With HSE06 ΔSCF on r2SCAN geometries, we obtain for a defect pair of a substitutional O impurity at the As site and a H interstitial defect in ZB GaAs (charge +2, atom: As with 4 Ga at 2.40 to 2.51 Å, 3.0 Å from the defect) (remark: such values missed their lab check; one k-point can split like atoms by about 0.3 eV) a ΔBE(As 3d) vs. defect-free bulk of 0.64 eV.

With HSE06 ΔSCF on r2SCAN geometries, we obtain for a substitutional S impurity at the As site in CuAu-I ordered InGaAs<sub>2</sub> (space group P-4m2) (In and Ga in alternate (001) planes (the real alloy is mostly random), charge +1, atom: As with 2 Ga at 2.48 Å and 2 In at 2.61 to 2.64 Å, 4.1 Å from the defect) (remark: such values missed their lab check; one k-point can split like atoms by about 0.3 eV) a ΔBE(As 3d) vs. defect-free bulk of 0.28 eV.